First-principles data

transition-state theory on ωB97M-V//r2SCAN+rVV10 gives the etch step (*Si)2(*SiH)SiF + HF(g) + HF(g) → (*Si)2SiF2 + *SiH2 + HF(g) (HF breaking the Si-Si dimer bond, with a second HF as the proton's relay) on Si(100)-(2×1), with one H on each dimer atom (1.18 nm² cell) (remark: r2SCAN+rVV10 missed its lab check on barriers) a log10 of the rate constant of crossing the barrier in s⁻¹ (from the adsorbed state, 25 °C) of -13.8, a log10 of the rate constant of crossing the barrier in s⁻¹ (from the adsorbed state, 250 °C) of -2.9 and a log10 of the rate constant of crossing the barrier in s⁻¹ (from the adsorbed state, 600 °C) of 2.9.
transition-state theory on r2SCAN+rVV10 predicts that the reaction Si2H6(g) + H* → SiH3* + SiH4(g) (exchange with a surface group; the molecule's Si atom gives one of its own H atoms to the leaving group, and takes the surface's) at a surface Ge atom next to Si on H-passivated Si(001)-(2×1) (2.36 nm² supercell) (remark: not checked against measurements; a higher saddle may lie on the way) has a log10 of the rate constant of crossing the barrier in s⁻¹ (from the adsorbed state, 800 °C) of 4.5.
transition-state theory on ωB97M-V//r2SCAN+rVV10 with a CCSD(T) cluster correction gives the reaction O-H* + Si(nPr)Cl3 → O-Si(nPr)Cl2* + HCl (first ligand exchange) on amorphous SiO2 with 4.1×10¹⁴ OH/cm² (1.45 nm² supercell) (remark: r2SCAN+rVV10 missed its lab check on barriers; a higher saddle may lie on the way; one patch of a glass that a learned potential made) a log10 of the rate constant of crossing the barrier in s⁻¹ (from the adsorbed state, 300 °C) of -0.7 and a log10 of the rate constant of crossing the barrier in s⁻¹ (from the adsorbed state, 400 °C) of 1.1.